Simulation summary

bare Cu(100), ordered monolayer of the alcohol C4H10O (R-OH → RO* + ½ H2, R = butyl), 4.51 molecules per nm², 2 per cell / rev-vdW-DF2 (remark: not checked against measurements) / reaction energy per molecule (from the uncoated surface and the gas, negative if favourable) -0.70 eV / reaction energy per area (from the uncoated surface and the gas, negative if favourable) -3.1 eV/nm² / work function of the uncoated surface 4.81 eV
bare NiAl(110), ordered monolayer of the amine C12H27N (R-NH2 → RNH2*, R = dodecyl), 4.33 molecules per nm², 1 per cell / optB88-vdW on rev-vdW-DF2 geometries (remark: not checked against measurements) / reaction energy per molecule (from the uncoated surface and the gas, negative if favourable) -2.10 eV
bare AlN(10-10) surface, ordered monolayer of the phosphonic acid C12H27O3P (R-PO(OH)2 → RPO3H* + H*, R = dodecyl, H* on a surface anion), surface density 4.32 molecules per nm², 2 in each cell / optB88-vdW on rev-vdW-DF2 geometries (remark: not checked against measurements; protons moved, so the layer isn't quite the equation's product; the molecules pull a cation off the surface, and may etch it) / reaction energy per molecule (from the uncoated surface and the gas, negative if favourable) -7.12 eV
bare rutile SnO2(110), ordered monolayer of the sulfonic acid C4H10O3S (R-SO3H → RSO3* + H*, R = butyl, H* on a surface anion), 2.33 molecules per nm², 1 per cell / BEEF-vdW on rev-vdW-DF2 geometries (remark: not checked against measurements; sensitive to the slab's thickness) / reaction energy per molecule (from the uncoated surface and the gas, negative if favourable) -2.76 eV
pristine (010) surface of β-Ga2O3, ordered monolayer of the amine C8H19N (R-NH2 → RNH2*, R = octyl), surface density 2.91 molecules per nm², 2 in each cell / optB88-vdW on rev-vdW-DF2 geometries (remark: not checked against measurements; the uncoated surface has a lower, rebuilt form; includes a rearrangement of the surface) / reaction energy per molecule (from the uncoated surface and the gas, negative if favourable) -2.60 eV
bare ZrN(100) surface, ordered monolayer of the carboxylic acid C9H18O2 (R-COOH → RCOO* + ½ H2, R = octyl), surface density 3.82 molecules per nm², 2 in each cell / rev-vdW-DF2 (remark: not checked against measurements) / reaction energy per molecule (from the uncoated surface and the gas, negative if favourable) -3.50 eV / reaction energy per area (from the uncoated surface and the gas, negative if favourable) -13.4 eV/nm² / work function of the uncoated surface 2.73 eV
Pt(111) (clean surface), ordered monolayer of the carboxylic acid C13H23F3O2 (R-COOH → RCOO* + ½ H2, R = 12,12,12-trifluorododecyl), surface density 3.75 molecules per nm², 1 in each cell / BEEF-vdW on rev-vdW-DF2 geometries (remark: not checked against measurements) / reaction energy per molecule (from the uncoated surface and the gas, negative if favourable) -0.90 eV / work function of the uncoated surface 5.92 eV
bare Au(111), ordered monolayer of the phosphonic acid C12H24F3O3P (R-PO(OH)2 → RPO3H* + ½ H2, R = 12,12,12-trifluorododecyl), 3.92 molecules per nm², 2 per cell / r2SCAN+rVV10 on rev-vdW-DF2 geometries (remark: not checked against measurements; without the herringbone reconstruction) / reaction energy per molecule (from the uncoated surface and the gas, negative if favourable) -1.55 eV / work function of the uncoated surface 5.30 eV
bare CoSi2(111), ending in a Si-Co-Si trilayer, ordered monolayer of the phosphonic acid C8H19O3P (R-PO(OH)2 → RPO3H* + ½ H2, R = octyl), 3.28 molecules per nm², 2 per cell / rev-vdW-DF2 (remark: not checked against measurements; includes a rearrangement of the surface) / reaction energy per molecule (from the uncoated surface and the gas, negative if favourable) -2.52 eV / reaction energy per area (from the uncoated surface and the gas, negative if favourable) -8.3 eV/nm²
adsorbate-free rutile-type TiO2(110), ordered monolayer of the thiol C11H25NS (R-SH → RS* + H*, R = 11-aminoundecyl, H* on a surface anion), surface density 3.49 molecules per nm², 2 in each cell / rev-vdW-DF2 (remark: not checked against measurements; sensitive to the slab's thickness; protons moved, so the layer isn't quite the equation's product) / reaction energy per molecule (from the uncoated surface and the gas, negative if favourable) -1.76 eV / reaction energy per area (from the uncoated surface and the gas, negative if favourable) -6.1 eV/nm²
bare RuAl(110), ordered monolayer of the phosphonic acid C12H24F3O3P (R-PO(OH)2 → RPO3H* + ½ H2, R = 12,12,12-trifluorododecyl), 3.19 molecules per nm², 2 per cell / rev-vdW-DF2 (remark: not checked against measurements; r2SCAN+rVV10's magnetism here may be an artefact) / reaction energy per molecule (from the uncoated surface and the gas, negative if favourable) -2.94 eV / reaction energy per area (from the uncoated surface and the gas, negative if favourable) -9.4 eV/nm² / work function of the uncoated surface 4.97 eV
pristine (10-10) surface of wurtzite ZnO, ordered monolayer of the amine C18H39N (R-NH2 → RNH2*, R = octadecyl), surface density 2.98 molecules per nm², 1 in each cell / r2SCAN+rVV10 on rev-vdW-DF2 geometries (remark: not checked against measurements) / reaction energy per molecule (from the uncoated surface and the gas, negative if favourable) -3.05 eV
bare Ir(111), ordered monolayer of the alkyne C10H18 (R-C≡CH → RCC* + ½ H2, R = octyl), 3.93 molecules per nm², 1 per cell / optB88-vdW on rev-vdW-DF2 geometries (remark: not checked against measurements; a thicker slab probably binds a little more strongly) / reaction energy per molecule (from the uncoated surface and the gas, negative if favourable) -2.36 eV
Ni(111) (clean surface), ordered monolayer of the sulfonic acid C4H10O3S (R-SO3H → RSO3* + ½ H2, R = butyl), surface density 3.85 molecules per nm², 1 in each cell / optB88-vdW on rev-vdW-DF2 geometries (remark: not checked against measurements) / reaction energy per molecule (from the uncoated surface and the gas, negative if favourable) -1.55 eV
bare tetragonal SrTiO3(001), TiO2-ended, ordered monolayer of the phosphonic acid C12H27O3P (R-PO(OH)2 → RPO3H* + H*, R = dodecyl, H* on a surface anion), surface density 3.3 molecules per nm², 1 in each cell / rev-vdW-DF2 (remark: not checked against measurements) / reaction energy per molecule (from the uncoated surface and the gas, negative if favourable) -4.04 eV / reaction energy per area (from the uncoated surface and the gas, negative if favourable) -13.4 eV/nm²
Al(111) (clean surface), ordered monolayer of the phosphonic acid C8H19O3P (R-PO(OH)2 → RPO3H* + ½ H2, R = octyl), surface density 3.63 molecules per nm², 1 in each cell / BEEF-vdW on rev-vdW-DF2 geometries (remark: not checked against measurements; a thicker slab binds a little more weakly) / reaction energy per molecule (from the uncoated surface and the gas, negative if favourable) -2.71 eV
Ta(110) (clean surface), ordered monolayer of C6H6O (R-OH → RO* + ½ H2, R = phenyl), surface density 4.35 molecules per nm², 2 in each cell / BEEF-vdW on rev-vdW-DF2 geometries (remark: not checked against measurements; a ring has leant over, and binds through its carbons) / reaction energy per molecule (from the uncoated surface and the gas, negative if favourable) -1.94 eV
bare GaN(10-10), ordered monolayer of the alcohol C4H10O (R-OH → RO* + H*, R = butyl, H* on a surface anion), 4.06 molecules per nm², 2 per cell / r2SCAN+rVV10 on rev-vdW-DF2 geometries (remark: not checked against measurements) / reaction energy per molecule (from the uncoated surface and the gas, negative if favourable) -2.90 eV
bare β-Mo2N(001), ordered monolayer of the phosphonic acid C12H27O3P (R-PO(OH)2 → RPO3H* + ½ H2, R = dodecyl), 3.69 molecules per nm², 2 per cell / optB88-vdW on rev-vdW-DF2 geometries (remark: not checked against measurements; r2SCAN+rVV10's magnetism here may be an artefact; the uncoated surface has a lower, rebuilt form; protons moved, so the layer isn't quite the equation's product) / reaction energy per molecule (from the uncoated surface and the gas, negative if favourable) -4.60 eV
Ag(111) (clean surface), ordered monolayer of the alcohol C10H5F17O (R-OH → RO* + ½ H2, R = 1H,1H,2H,2H-perfluorodecyl), surface density 2.78 molecules per nm², 1 in each cell / r2SCAN+rVV10 on rev-vdW-DF2 geometries (remark: not checked against measurements) / reaction energy per molecule (from the uncoated surface and the gas, negative if favourable) -0.80 eV / work function of the uncoated surface 4.53 eV
Rh(111) (clean surface), ordered monolayer of the phosphonic acid C18H39O3P (R-PO(OH)2 → RPO3H* + ½ H2, R = octadecyl), surface density 4.02 molecules per nm², 1 in each cell / BEEF-vdW on rev-vdW-DF2 geometries (remark: not checked against measurements) / reaction energy per molecule (from the uncoated surface and the gas, negative if favourable) -2.14 eV / work function of the uncoated surface 5.37 eV
W(110) (clean surface), ordered monolayer of the phosphonic acid C6H2F5O3P (R-PO(OH)2 → RPO3H* + ½ H2, R = pentafluorophenyl), surface density 4.04 molecules per nm², 2 in each cell / r2SCAN+rVV10 on rev-vdW-DF2 geometries (remark: not checked against measurements) / reaction energy per molecule (from the uncoated surface and the gas, negative if favourable) -3.44 eV / work function of the uncoated surface 5.02 eV
bare TiC(100) surface, ordered monolayer of the amine C8H19N (R-NH2 → RNH2*, R = octyl), surface density 5.36 molecules per nm², 1 in each cell / r2SCAN+rVV10 on rev-vdW-DF2 geometries (remark: not checked against measurements) / reaction energy per molecule (from the uncoated surface and the gas, negative if favourable) -1.46 eV / work function of the uncoated surface 4.54 eV
bare RuO2(110) surface, ordered monolayer of the phosphonic acid C8H19O3P (R-PO(OH)2 → RPO3H* + H*, R = octyl, H* on a surface anion), surface density 5.1 molecules per nm², 2 in each cell / optB88-vdW on rev-vdW-DF2 geometries (remark: not checked against measurements; r2SCAN+rVV10's magnetism here may be an artefact; not every molecule is bonded to the surface; protons moved, so the layer isn't quite the equation's product; without spin, though the layer may be magnetic) / reaction energy per molecule (from the uncoated surface and the gas, negative if favourable) -3.42 eV